Computed values

Calculations on PbSn5Cl12 [C2/m] with r2SCAN+rVV10 yield a Pb 6s orbital occupancy per atom of 2.0, a barycentre of the filled part of the Pb 6s band referenced to the valence band edge Ev of -6.60 eV, a Pb 6p orbital occupancy per atom of 1.2, a Sn 5s orbital occupancy per atom of 2.0, a barycentre of the filled part of the Sn 5s band referenced to the valence band edge Ev of -4.61 eV and a Sn 5p orbital occupancy per atom of 1.3.

With DFT (r2SCAN), we obtain for Sr2GaZrS5 [Cmc21] a Ga 4s orbital occupancy per atom of 1.0, a gallium 4s band centre (filled states only, Fermi level at zero) of -9.80 eV, a Ga 4p orbital occupancy per atom of 1.7, a Zr 4d orbital occupancy per atom of 2.8, a S 3p orbital occupancy per atom of 4.9 and a sulfur 3p band centre (filled states only, Fermi level at zero) of -4.50 eV.

With DFT (r2SCAN), we obtain for Ti2Co2In [Immm] an In 5p orbital occupancy per atom of 2.8 and an indium 5p band centre (filled states only, Fermi level at zero) of -3.22 eV.

With DFT (r2SCAN), we obtain for Li2CuP [P6_3/mmc] a Cu 3d orbital occupancy per atom of 9.8, a copper 3d band centre (filled states only, Fermi level at zero) of -3.49 eV, a P 3p orbital occupancy per atom of 4.7 and a phosphorus 3p band centre (filled states only, Fermi level at zero) of -3.75 eV.

Calculations on CsAgRhF6 [P312] with DFT (r2SCAN) yield a Cs 5p orbital occupancy per atom of 6.0, a barycentre of the filled part of the Cs 5p band referenced to the valence band edge Ev of -6.26 eV, an Ag 4d orbital occupancy per atom of 9.9, a barycentre of the filled part of the Ag 4d band referenced to the valence band edge Ev of -0.98 eV, a Rh 4d orbital occupancy per atom of 6.7 and a barycentre of the filled part of the Rh 4d band referenced to the valence band edge Ev of -3.20 eV.

With DFT (r2SCAN), we obtain for SrSbO2I [Cmcm] a Sb 5s orbital occupancy per atom of 1.6, a barycentre of the filled part of the Sb 5s band referenced to the valence band edge Ev of -6.53 eV, a Sb 5p orbital occupancy per atom of 1.6, a barycentre of the filled part of the Sb 5p band referenced to the valence band edge Ev of -3.77 eV, an O 2p orbital occupancy per atom of 5.1 and a barycentre of the filled part of the O 2p band referenced to the valence band edge Ev of -3.29 eV.

Calculations on Y3Rh9Sn3B2 [P-62m] with DFT (r2SCAN) yield a Sn 5p orbital occupancy per atom of 2.7, a tin 5p band centre (filled states only, Fermi level at zero) of -3.77 eV, a B 2p orbital occupancy per atom of 2.4 and a boron 2p band centre (filled states only, Fermi level at zero) of -3.97 eV.

Calculations on Sr2CuNpO6 [C2/m] with r2SCAN+U yield a Cu 3d orbital occupancy per atom of 9.2, a barycentre of the filled part of the Cu 3d band referenced to the valence band edge Ev of -3.55 eV, a Np 6d orbital occupancy per atom of 1.7, a barycentre of the filled part of the Np 6d band referenced to the valence band edge Ev of -3.77 eV, a Np 5f orbital occupancy per atom of 3.7 and a barycentre of the filled part of the Np 5f band referenced to the valence band edge Ev of -1.73 eV.

With DFT (r2SCAN), we obtain for La2Rh5Cu2In [P4/mbm] a La 5d orbital occupancy per atom of 2.2, a lanthanum 5d band centre (filled states only, Fermi level at zero) of -2.75 eV, a La 4f orbital occupancy per atom of 0.3, a lanthanum 4f band centre (filled states only, Fermi level at zero) of -1.75 eV, a Rh 4d orbital occupancy per atom of 8.4 and a rhodium 4d band centre (filled states only, Fermi level at zero) of -1.93 eV.

Calculations on La3Cu2AgIn3 [P-62m] with DFT (r2SCAN) yield an Ag 4d orbital occupancy per atom of 9.7, a silver 4d band centre (filled states only, Fermi level at zero) of -5.32 eV, an In 5s orbital occupancy per atom of 1.2, an indium 5s band centre (filled states only, Fermi level at zero) of -5.57 eV, an In 5p orbital occupancy per atom of 2.3 and an indium 5p band centre (filled states only, Fermi level at zero) of -2.03 eV.

With r2SCAN+rVV10, we obtain for Na2Tl3Br5 [C2/m] a Tl 6s orbital occupancy per atom of 1.9, a barycentre of the filled part of the Tl 6s band referenced to the valence band edge Ev of -3.72 eV, a Tl 6p orbital occupancy per atom of 0.9, a Br 4p orbital occupancy per atom of 5.5 and a barycentre of the filled part of the Br 4p band referenced to the valence band edge Ev of -1.86 eV.

With DFT (r2SCAN), we obtain for YAu6Ga [C2/m] a Ga 4p orbital occupancy per atom of 2.5 and a gallium 4p band centre (filled states only, Fermi level at zero) of -4.12 eV.

With DFT (r2SCAN), we obtain for Mo2Pt [C2/m] a Mo 4d orbital occupancy per atom of 5.2, a molybdenum 4d band centre (filled states only, Fermi level at zero) of -2.69 eV, a Pt 5d orbital occupancy per atom of 8.8 and a platinum 5d band centre (filled states only, Fermi level at zero) of -4.39 eV.

Calculations on C6H9NO4 [P2_12_12_1] with r2SCAN+rVV10 yield a C 2p orbital occupancy per atom of 2.5, a barycentre of the filled part of the C 2p band referenced to the valence band edge Ev of -5.48 eV, a H 1s orbital occupancy per atom of 0.6, a barycentre of the filled part of the H 1s band referenced to the valence band edge Ev of -5.61 eV, an O 2p orbital occupancy per atom of 4.6 and a barycentre of the filled part of the O 2p band referenced to the valence band edge Ev of -3.55 eV.

With r2SCAN+rVV10, we obtain for C14H8ClCuN5O4 [Cc] a N 2p orbital occupancy per atom of 3.7, a barycentre of the filled part of the N 2p band referenced to the valence band edge Ev of -4.16 eV, a H 1s orbital occupancy per atom of 0.7, a barycentre of the filled part of the H 1s band referenced to the valence band edge Ev of -5.69 eV, a Cl 3p orbital occupancy per atom of 1.4 and a barycentre of the filled part of the Cl 3p band referenced to the valence band edge Ev of -7.62 eV.

With r2SCAN+rVV10, we obtain for C14H10F6N6 [C2/c] a F 2p orbital occupancy per atom of 5.2 and a barycentre of the filled part of the F 2p band referenced to the valence band edge Ev of -5.76 eV.

Calculations on Ag2Sn2Te3 [P2_1/c] with r2SCAN+rVV10 yield an Ag 4d orbital occupancy per atom of 9.8, a silver 4d band centre (filled states only, Fermi level at zero) of -4.89 eV, a Sn 5s orbital occupancy per atom of 1.8, a tin 5s band centre (filled states only, Fermi level at zero) of -6.86 eV, a Sn 5p orbital occupancy per atom of 2.0 and a Te 5s orbital occupancy per atom of 1.8.

With DFT (r2SCAN), we obtain for InNb(PO4)2 [C2/m] an In 5s orbital occupancy per atom of 1.9, a barycentre of the filled part of the In 5s band referenced to the valence band edge Ev of -0.88 eV, an In 5p orbital occupancy per atom of 0.4, a barycentre of the filled part of the In 5p band referenced to the valence band edge Ev of -3.44 eV, a Nb 4d orbital occupancy per atom of 2.5 and a barycentre of the filled part of the Nb 4d band referenced to the valence band edge Ev of -5.86 eV.

With DFT (r2SCAN), we obtain for Bi2W3O10(TeO3)2 [C2/c] a Bi 6s orbital occupancy per atom of 1.8, a barycentre of the filled part of the Bi 6s band referenced to the valence band edge Ev of -7.55 eV, a Bi 6p orbital occupancy per atom of 1.2, a barycentre of the filled part of the Bi 6p band referenced to the valence band edge Ev of -3.73 eV, a W 5d orbital occupancy per atom of 3.1 and a barycentre of the filled part of the W 5d band referenced to the valence band edge Ev of -4.26 eV.

Calculations on La9MgIn2 [P4/mmm] with DFT (r2SCAN) yield a La 5d orbital occupancy per atom of 2.3, a lanthanum 5d band centre (filled states only, Fermi level at zero) of -0.97 eV, a La 4f orbital occupancy per atom of 0.1, a lanthanum 4f band centre (filled states only, Fermi level at zero) of -0.69 eV, an In 5s orbital occupancy per atom of 1.2 and an indium 5s band centre (filled states only, Fermi level at zero) of -5.16 eV.

Calculations on EuAgScS3 [C2/m] with DFT (r2SCAN) yield an Ag 4d orbital occupancy per atom of 9.8, a silver 4d band centre (filled states only, Fermi level at zero) of -4.74 eV, a Eu 5d orbital occupancy per atom of 1.4, a Eu 4f orbital occupancy per atom of 6.9, a europium 4f band centre (filled states only, Fermi level at zero) of -0.18 eV and a Sc 3d orbital occupancy per atom of 1.6.

Calculations on C36 Laves phase HfFe2 with DFT (r2SCAN) yield a Hf 5d orbital occupancy per atom of 3.2, a hafnium 5d band centre (filled states only, Fermi level at zero) of -2.39 eV, a Fe 3d orbital occupancy per atom of 6.7 and an iron 3d band centre (filled states only, Fermi level at zero) of -2.53 eV.

With DFT (r2SCAN), we obtain for BaAl4O7 [Pnma] a Ba 5p orbital occupancy per atom of 5.9, a barycentre of the filled part of the Ba 5p band referenced to the valence band edge Ev of -10.54 eV, an Al 3p orbital occupancy per atom of 0.7, a barycentre of the filled part of the Al 3p band referenced to the valence band edge Ev of -3.02 eV, an O 2p orbital occupancy per atom of 5.3 and a barycentre of the filled part of the O 2p band referenced to the valence band edge Ev of -1.99 eV.

Calculations on C10H14B2Cl4MnN2O4 [P-1] with r2SCAN+rVV10 yield a Cl 3p orbital occupancy per atom of 5.7 and a barycentre of the filled part of the Cl 3p band referenced to the valence band edge Ev of -2.47 eV.

Calculations on La2YIr9 [R-3m] with DFT (r2SCAN) yield an Ir 5d orbital occupancy per atom of 7.9 and an iridium 5d band centre (filled states only, Fermi level at zero) of -3.03 eV.

Calculations on Mn2Co3Ga [Cmmm] with DFT (r2SCAN) yield a Ga 4p orbital occupancy per atom of 2.7 and a gallium 4p band centre (filled states only, Fermi level at zero) of -3.87 eV.

Calculations on Ti4Rh3Ir [P4/mmm] with DFT (r2SCAN) yield a Ti 3d orbital occupancy per atom of 2.8, a titanium 3d band centre (filled states only, Fermi level at zero) of -2.70 eV, a Rh 4d orbital occupancy per atom of 8.3, a rhodium 4d band centre (filled states only, Fermi level at zero) of -3.47 eV, an Ir 5d orbital occupancy per atom of 7.9 and an iridium 5d band centre (filled states only, Fermi level at zero) of -3.80 eV.

With DFT (r2SCAN), we obtain for Ca2Pd2Cd [Immm] a Pd 4d orbital occupancy per atom of 9.7, a palladium 4d band centre (filled states only, Fermi level at zero) of -2.93 eV, a Cd 4d orbital occupancy per atom of 10 and a cadmium 4d band centre (filled states only, Fermi level at zero) of -9.09 eV.

With r2SCAN+rVV10, we obtain for KTl3Br4 [Cmmm] a K 3p orbital occupancy per atom of 6.0, a barycentre of the filled part of the K 3p band referenced to the valence band edge Ev of -12.95 eV, a Tl 6s orbital occupancy per atom of 1.9, a barycentre of the filled part of the Tl 6s band referenced to the valence band edge Ev of -4.00 eV, a Tl 6p orbital occupancy per atom of 0.8 and a Br 4p orbital occupancy per atom of 5.5.

Calculations on NaNiPS4 [I4/mcm] with DFT (r2SCAN) yield a Ni 3d orbital occupancy per atom of 8.8, a barycentre of the filled part of the Ni 3d band referenced to the valence band edge Ev of -1.21 eV, a P 3p orbital occupancy per atom of 2.8, a S 3p orbital occupancy per atom of 4.6 and a barycentre of the filled part of the S 3p band referenced to the valence band edge Ev of -3.53 eV.

Calculations on MgAgGa [Pmma] with DFT (r2SCAN) yield an Ag 4d orbital occupancy per atom of 9.8, a silver 4d band centre (filled states only, Fermi level at zero) of -5.41 eV, a Ga 4s orbital occupancy per atom of 1.3, a gallium 4s band centre (filled states only, Fermi level at zero) of -6.24 eV, a Ga 4p orbital occupancy per atom of 2.6 and a gallium 4p band centre (filled states only, Fermi level at zero) of -3.55 eV.

With DFT (r2SCAN), we obtain for MgIrPdGa [F-43m] a Ga 4p orbital occupancy per atom of 2.5 and a gallium 4p band centre (filled states only, Fermi level at zero) of -4.28 eV.